Simulation summary

Q: What does r2SCAN give for a Ga atom (bonded to 4 O; to 5 O without the defect; 3.06 Å from the defect) at an O vacancy (charge +2; the missing O was bonded to 1 In and 2 Ga; nearest metals Ga at 2.1 Å, Ga at 2.3 Å, In at 2.4 Å, Ga at 3.1 Å and Ga at 3.2 Å) in amorphous In-Ga-O with In:Ga = 1:5 (remark: not checked against measurements; a learned potential made the glass; includes a lasting rearrangement of the glass; without the cell's charged background, about 0.2 eV higher per unit of positive charge; with the core hole its sign may differ)?
A: The initial-state Ga 1s core-level shift (CLS) from the mean Ga binding energy in the defect-free film is 0.17 eV and the initial-state chemical shift of the Ga 1s XPS binding energy from the same atom's defect-free value is -0.07 eV.

Task: estimate the r2SCAN result for a Ga atom (bonded to 4 O; 2.77 Å from the defect) at an O vacancy with one H 2.3 Å away (charge -1; as H on metal; the missing O was bonded to 1 In and 3 Ga; the metals nearest to the vacant site are Ga at 1.6 Å, Ga at 1.7 Å, Ga at 2.3 Å, In at 2.7 Å and Ga at 3.3 Å) in amorphous In-Ga-O with In:Ga = 1:2 (remark: not checked against measurements; a learned potential made the glass; metals trap two of the electrons, and in HSE06 such forms are almost never as stable as charge +1; without the cell's charged background, about 0.2 eV higher per unit of positive charge; with the core hole its sign may differ).
Answer: initial-state Ga 1s core-level shift (CLS) from the mean Ga binding energy in the defect-free film -0.19 eV and initial-state chemical shift of the Ga 1s XPS binding energy from the same atom's defect-free value -0.11 eV

Task: estimate the r2SCAN result for a Ga atom (bonded to 5 O; 3.99 Å from the defect) at interstitial H (charge -1; as H on metal; nearest metals Ga at 1.7 Å, Zn at 1.7 Å, Ga at 3.0 Å, Ga at 3.1 Å and Ga at 3.2 Å) in amorphous Ga-Zn-O with Ga:Zn = 5:1 (remark: not checked against measurements; a learned potential made the glass; usually not the lowest form at this charge; includes a lasting rearrangement of the glass; without the cell's charged background, about 0.2 eV higher per unit of positive charge; with the core hole its sign may differ).
Answer: initial-state Ga 1s core-level shift (CLS) from the mean Ga binding energy in the defect-free film 0.30 eV and initial-state chemical shift of the Ga 1s XPS binding energy from the same atom's defect-free value 0.04 eV

Q: What does r2SCAN give for a Ga atom (bonded to 4 O; 3.73 Å from the defect) at interstitial H (charge +1; as a hydroxyl; nearest metals Ga at 2.6 Å, In at 2.7 Å, In at 2.7 Å, Ga at 3.0 Å and Zn at 3.4 Å) in amorphous InGaZnO4 (remark: not checked against measurements; a learned potential made the glass; includes a lasting rearrangement of the glass; without the cell's charged background, about 0.2 eV higher per unit of positive charge; with the core hole its sign may differ)?
A: The initial-state Ga 1s core-level shift (CLS) from the mean Ga binding energy in the defect-free film is -0.20 eV and the initial-state chemical shift of the Ga 1s XPS binding energy from the same atom's defect-free value is -0.07 eV.

Q: What does r2SCAN give for a Ga atom (bonded to 4 O; 3.93 Å from the defect) at an O vacancy holding one H (charge +1; as H on metal; the missing O was bonded to 2 Ga and 2 Zn; nearest metals Zn at 1.9 Å, Ga at 1.9 Å, Zn at 2.4 Å, Ga at 2.4 Å and Zn at 3.4 Å) in amorphous Ga-Zn-O with Ga:Zn = 2:1 (remark: not checked against measurements; a learned potential made the glass; without the cell's charged background, about 0.2 eV higher per unit of positive charge; with the core hole its sign may differ)?
A: The initial-state Ga 1s core-level shift (CLS) from the mean Ga binding energy in the defect-free film is 0.32 eV and the initial-state chemical shift of the Ga 1s XPS binding energy from the same atom's defect-free value is 0.04 eV.

Q: What does r2SCAN give for a Ga atom (bonded to 4 O; 3.29 Å from the defect) at an O vacancy holding two H (charge 0; as two H on metals; the missing O was bonded to 4 Zn; nearest metals Zn at 2.0 Å, Zn at 2.1 Å, Zn at 2.4 Å, Zn at 2.8 Å and Zn at 2.9 Å) in amorphous Ga-Zn-O with Ga:Zn = 1:5 (remark: not checked against measurements; a learned potential made the glass; includes a lasting rearrangement of the glass; with the core hole its sign may differ)?
A: The initial-state Ga 1s core-level shift (CLS) from the mean Ga binding energy in the defect-free film is 0.26 eV and the initial-state chemical shift of the Ga 1s XPS binding energy from the same atom's defect-free value is 0.11 eV.

Q: What does r2SCAN give for a Ga atom (bonded to 4 O; 3.68 Å from the defect) at an O vacancy (charge +2; the missing O was bonded to 1 In, 1 Ga and 1 Zn; nearest metals In at 2.1 Å, Zn at 2.3 Å, Ga at 2.6 Å, Ga at 3.7 Å and Ga at 3.9 Å) in amorphous In-Ga-Zn-O (In:Ga:Zn = 1:2:1) (remark: not checked against measurements; a learned potential made the glass; without the cell's charged background, about 0.2 eV higher per unit of positive charge; with the core hole its sign may differ)?
A: The initial-state Ga 1s core-level shift (CLS) from the mean Ga binding energy in the defect-free film is -0.20 eV and the initial-state chemical shift of the Ga 1s XPS binding energy from the same atom's defect-free value is 0.14 eV.

Q: What does r2SCAN give for a Ga atom (bonded to 4 O; 3.44 Å from the defect) at an O vacancy holding two H (charge +2; as one H on metal and a hydroxyl; the missing O was bonded to 2 Ga and 2 Zn; nearest metals Zn at 1.5 Å, Ga at 1.9 Å, Zn at 2.2 Å, Ga at 2.3 Å and Ga at 3.3 Å) in amorphous In-Ga-Zn-O (In:Ga:Zn = 1:3:2) (remark: not checked against measurements; a learned potential made the glass; without the cell's charged background, about 0.2 eV higher per unit of positive charge; with the core hole its sign may differ)?
A: The initial-state Ga 1s core-level shift (CLS) from the mean Ga binding energy in the defect-free film is -0.34 eV and the initial-state chemical shift of the Ga 1s XPS binding energy from the same atom's defect-free value is -0.27 eV.

Task: estimate the r2SCAN result for a Ga atom (neighbours O at 1.88, 1.96, 1.97 and 1.98 Å; H at 1.66 Å; nearest metal Zn at 2.91 Å; 1.66 Å from the defect) at an O vacancy holding one H (charge +1; as H on metal; the missing O was bonded to 1 In, 2 Ga and 1 Zn; nearest metals Ga at 2.0 Å, Zn at 2.1 Å, In at 2.3 Å, Ga at 2.4 Å and Ga at 3.4 Å) in amorphous In-Ga-Zn-O (In:Ga:Zn = 2:3:1) (remark: not checked against measurements; a learned potential made the glass; includes a lasting rearrangement of the glass; without the cell's charged background, about 0.2 eV higher per unit of positive charge; with the core hole its sign may differ).
Answer: initial-state Ga 1s core-level shift (CLS) from the mean Ga binding energy in the defect-free film 0.23 eV and initial-state chemical shift of the Ga 1s XPS binding energy from the same atom's defect-free value -0.01 eV

Q: What does r2SCAN give for a Ga atom (bonded to 4 O; 3.03 Å from the defect) at interstitial H (charge -1; as a hydroxyl; nearest metals Ga at 2.3 Å, Ga at 2.4 Å, In at 2.6 Å, In at 2.8 Å and Ga at 3.0 Å) in amorphous In-Ga-O with In:Ga = 2:1 (remark: not checked against measurements; a learned potential made the glass; it may ionize in a larger cell; metals trap two of the electrons, and in HSE06 such forms are almost never as stable as charge +1; includes a lasting rearrangement of the glass; without the cell's charged background, about 0.2 eV higher per unit of positive charge; with the core hole its sign may differ)?
A: The initial-state Ga 1s core-level shift (CLS) from the mean Ga binding energy in the defect-free film is 0.18 eV and the initial-state chemical shift of the Ga 1s XPS binding energy from the same atom's defect-free value is 0.12 eV.

Q: What does r2SCAN give for a Ga atom (bonded to 4 O; 2.28 Å from the defect) at interstitial H (charge +1; as a hydroxyl; nearest metals Ga at 2.3 Å, Zn at 2.4 Å, Ga at 2.4 Å, Ga at 2.6 Å and Zn at 2.7 Å) in amorphous Ga-Zn oxide (Ga:Zn = 1:2) (remark: not checked against measurements; a learned potential made the glass; without the cell's charged background, about 0.2 eV higher per unit of positive charge; with the core hole its sign may differ)?
A: The initial-state Ga 1s core-level shift (CLS) from the mean Ga binding energy in the defect-free film is 0.40 eV and the initial-state chemical shift of the Ga 1s XPS binding energy from the same atom's defect-free value is 0.40 eV.

Task: estimate the r2SCAN result for a Ga atom (bonded to 4 O; 3.19 Å from the defect) at an O vacancy holding one H (charge -1; as H on metal; the missing O was bonded to 2 Ga and 1 Zn; nearest metals Zn at 1.6 Å, Ga at 1.7 Å, Ga at 1.9 Å, Ga at 3.2 Å and Ga at 3.2 Å) in amorphous In-Ga-Zn oxide (In:Ga:Zn = 1:4:1) (remark: not checked against measurements; a learned potential made the glass; metals trap two of the electrons, and in HSE06 such forms are almost never as stable as charge +1; without the cell's charged background, about 0.2 eV higher per unit of positive charge; with the core hole its sign may differ).
Answer: initial-state Ga 1s core-level shift (CLS) from the mean Ga binding energy in the defect-free film 0.43 eV and initial-state chemical shift of the Ga 1s XPS binding energy from the same atom's defect-free value -0.02 eV

Q: What does r2SCAN give for a Ga atom (bonded to 4 O; 3.94 Å from the defect) at an O vacancy (charge +2; the missing O was bonded to 2 In and 1 Zn; nearest metals In at 2.2 Å, In at 2.3 Å, Zn at 2.5 Å, Zn at 2.9 Å and Ga at 3.5 Å) in amorphous In-Ga-Zn-O (In:Ga:Zn = 2:1:2) (remark: not checked against measurements; a learned potential made the glass; without the cell's charged background, about 0.2 eV higher per unit of positive charge; with the core hole its sign may differ)?
A: The initial-state Ga 1s core-level shift (CLS) from the mean Ga binding energy in the defect-free film is 0.03 eV and the initial-state chemical shift of the Ga 1s XPS binding energy from the same atom's defect-free value is 0.12 eV.

Q: What does r2SCAN give for a Ga atom (bonded to 4 O; 3.84 Å from the defect) at an O vacancy holding one H (charge +1; as H on metal; the missing O was bonded to 2 Ga and 1 Zn; nearest metals Ga at 1.8 Å, Zn at 2.0 Å, Ga at 3.1 Å, Ga at 3.5 Å and Zn at 3.6 Å) in amorphous Ga-Zn-O with Ga:Zn = 1:1 (remark: not checked against measurements; a learned potential made the glass; without the cell's charged background, about 0.2 eV higher per unit of positive charge; with the core hole its sign may differ)?
A: The initial-state Ga 1s core-level shift (CLS) from the mean Ga binding energy in the defect-free film is 0.17 eV and the initial-state chemical shift of the Ga 1s XPS binding energy from the same atom's defect-free value is 0.07 eV.

Task: estimate the r2SCAN result for a Ga atom (with a share of the trapped electrons; neighbours O at 1.87, 1.89 and 1.89 Å; nearest metal Ga at 2.40 Å; 3.89 Å from the defect) at interstitial H (charge -1; as a hydroxyl; nearest metals Ga at 2.6 Å, In at 2.6 Å, In at 2.6 Å, Ga at 3.1 Å and In at 3.2 Å) in amorphous In-Ga-O with In:Ga = 1:1 (remark: not checked against measurements; a learned potential made the glass; it may ionize in a larger cell; metals trap two of the electrons, and in HSE06 such forms are almost never as stable as charge +1; includes a lasting rearrangement of the glass; without the cell's charged background, about 0.2 eV higher per unit of positive charge; with the core hole its sign may differ).
Answer: initial-state Ga 1s core-level shift (CLS) from the mean Ga binding energy in the defect-free film -0.48 eV and initial-state chemical shift of the Ga 1s XPS binding energy from the same atom's defect-free value -0.40 eV

Q: What does r2SCAN give for a Ga atom (bonded to 4 O; 3.49 Å from the defect) at an O vacancy (charge +2; the missing O was bonded to 1 Ga and 3 Zn; nearest metals Zn at 2.3 Å, Zn at 2.5 Å, Zn at 2.6 Å, Ga at 2.8 Å and Zn at 3.2 Å) in amorphous In-Ga-Zn oxide (In:Ga:Zn = 1:3:6) (remark: not checked against measurements; a learned potential made the glass; includes a lasting rearrangement of the glass; without the cell's charged background, about 0.2 eV higher per unit of positive charge; with the core hole its sign may differ)?
A: The initial-state Ga 1s core-level shift (CLS) from the mean Ga binding energy in the defect-free film is -0.04 eV and the initial-state chemical shift of the Ga 1s XPS binding energy from the same atom's defect-free value is 0.10 eV.

Q: What does r2SCAN give for a Ga atom (bonded to 4 O; 3.34 Å from the defect) at an O vacancy (charge 0; the missing O was bonded to 3 Ga; nearest metals Ga at 1.4 Å, Ga at 1.8 Å, Ga at 2.2 Å, Ga at 2.8 Å and Ga at 3.0 Å) in am-Ga₂O₃ (remark: not checked against measurements; a learned potential made the glass; with the core hole its sign may differ)?
A: The initial-state Ga 1s core-level shift (CLS) from the mean Ga binding energy in the defect-free film is 0.37 eV and the initial-state chemical shift of the Ga 1s XPS binding energy from the same atom's defect-free value is 0.26 eV.